Simulation summary

formula  space group  system  theory  remark  result
amorphous InGaZnO4 of low density (5.24 g/cm³)  -  Zn atom (bonded to 4 O; 2.57 Å from the defect) at interstitial H (charge +1; as a hydroxyl; nearest metals Zn at 2.5 Å, Zn at 2.6 Å, Zn at 2.6 Å, In at 2.7 Å and In at 3.2 Å)  DFT-r2SCAN  not checked against measurements; a learned potential made the glass; includes a lasting rearrangement of the glass; without the cell's charged background, about 0.2 eV higher per unit of positive charge; with the core hole its sign may differ  ΔEB(Zn 1s, initial state) with respect to the pristine-film Zn average -0.02 eV; Zn 1s binding energy shift in the initial-state approximation, relative to the same atom without the defect 0.07 eV
Ru(0001) slab with a (2×2) O_hcp adlayer at ¼ ML and 11.9 added F adatoms per nm²  -  reaction HF(g) → F(surface) + 1/2 H2(g), A = 1.01 nm² per surface cell  rev-vdW-DF2//r2SCAN+rVV10  r2SCAN+rVV10 missed its lab check; a rebuilt layer, which a real surface needn't reach  average ΔE of reaction over the coverage range from zero to the present coverage 0.14 eV
quartz (silica)  P3221, No. 154  substitutional arsenic impurity at the silicon site (As_Si), net spin moment: 1 μB for charge 0, 0 μB for charge -1  DFT-r2SCAN  one charge is never the lowest (negative U); such values missed their lab check  full width at half maximum of the emission band at 0 K for electron capture at charge 0 0.70 eV; emission FWHM at 0 K for hole capture in charge state -1 0.63 eV
Al(NMe2)3 adsorbed on fluorinated α-Al2O3(0001), with 15.3 bridging F per nm²  -  molecularly adsorbed at 0.73 per nm²  rev-vdW-DF2//r2SCAN+rVV10  not checked against measurements; counts from the monomer, though the vapour can be largely dimers  E_ads (negative for stable adsorption) -0.52 eV
gas-phase reaction YCp3(NH2Me) → YCp3 + MeNH2  -  -  CCSD(T)//PBE0-D3(BJ)  not checked against measurements  BDE_298 85.6 kJ/mol
freestanding HfO2 membrane with (101) faces and 6 cation layers, derived from the tetragonal P42/nmc polymorph  -  hkl for a 3.6 × 3.6 × 5.2 Å cell, adsorbate-free, 2 Hf → Sm substitution + 1 O vacancy per 45 Å² cell, Sm in cation layer 1 from the surface  PBEsol on r2SCAN+rVV10 geometries  the same calculation in r2SCAN+rVV10 missed its lab check; the doped film is only metastable; the doped film is only metastable with the dopants in the middle  segregation energy from the film's middle (negative if favorable) -0.785 eV per Sm
free pair of neutral helium and cesium atoms  -  lowest state found, head-on (180° c.m. scattering), c.m. energies  scalar-relativistic LDA  not checked against measurements  distance of closest approach at 1 eV 2.041 Å; distance of closest approach at 3 eV 1.728 Å; distance of closest approach at 10 eV 1.362 Å; distance of closest approach at 30 eV 1.022 Å; distance of closest approach at 100 eV 0.717 Å; distance of closest approach at 300 eV 0.4863 Å
CsCl-type NiAl(110) / about 10 Å of melt-quenched W2C / CsCl-type NiAl(110) junction  -  average of 3 small cells, bottom to top, close-packed directions parallel  DFT-r2SCAN  this method missed its lab check; a learned potential made the glass; the film is partly ordered  W_sep,rigid at the weakest cut 3.50 J/m2; work of separation after relaxation at the weakest rigid cleavage plane 3.24 J/m2
the gas-phase dissociative ionization e⁻ + SiFBr3 → SiBr3 + F⁺ + 2 e⁻  -  -  ωB97M-V//ωB97X-D3(BJ)  not checked against measurements  thermochemical threshold Eth(0 K) 23.86 eV
Al-Ta co-doped m-HfO2 (P21/c), 3.12 cat% Al and 3.12 cat% Ta  -  fully relaxed, single Hf30AlTaO64 SQS  DFT-r2SCAN  -  mean strain-clamped static permittivity, electronic plus ionic 18.1; lowest eigenvalue of the clamped static dielectric tensor 14.9; middle eigenvalue of the static dielectric tensor at fixed strain 18.7; largest eigenvalue of the static dielectric tensor at fixed strain 20.5
4H-SiC  P63mc  B on Si's site next to interstitial C, 4H polytype, charge +1, Cs symmetry, local vibrational mode: the 2nd highest of 5  RPBE at r2SCAN's lattice  -  harmonic frequency 1129 cm⁻¹
monoclinic hafnium oxide  P21/c, No. 14  carbon–sulfur complex (C_O–S_O), charge -2, on the O site with 4 Hf at 2.14 to 2.25 Å and the O site with 3 Hf at 2.04 to 2.14 Å, atom: S with 5 Hf at 2.37 to 3.16 Å and 8 O at 2.68 to 3.03 Å, part of the defect  DFT-r2SCAN  -  net Bader charge on S in the ground state -1.12 e
Mg3CdTe4  P-43m  Sr on Cd's site, an ordered alloy  r2SCAN+rVV10  this charge state isn't settled  distance between Sr and its nearest neighbor Te in the +1 charge state 3.12 Å; Sr dopant offset from the lattice site at q = +1 0.32 Å
Si  Fd-3m  B on Si's site at the coherent twin boundary on (111), charge -1, relative to its site in the bulk  PBEsol on rescaled r2SCAN geometries (VASP)  not checked against measurements  site energy at 1.2 Å from the fault center (hexagonal stacking) 0.045 eV; relative energy of the site with local cubic stacking at a distance of 2.0 Å from the middle of the fault 0.010 eV; relative energy of the site with local cubic stacking at a distance of 5.1 Å from the middle of the fault -0.003 eV
HF adsorbed on TiN(111) terminated by a complete F layer on the sites of the next N layer  -  molecularly adsorbed at 1.08 per nm²  rev-vdW-DF2  not checked against measurements; an idealized termination  E_ads (negative for stable adsorption) -0.13 eV
gas-phase reaction AlH(CH3)Cl → AlCl + CH4  -  -  transition-state theory on r2SCAN-D4//PBE0-D3(BJ) with Lindemann falloff  the same calculation in ωB97M-V missed its lab check on main-group rates; the program warned about an electronic state  log10 of the first-order rate constant in s⁻¹ at 300 °C under 100 Pa of N2 -15.5